| compound | space group | method | computed band gap [eV] |
|---|---|---|---|
| Cs₂W₃O₁₂Te | P6₃ | vdW-DF2 | 2.78 |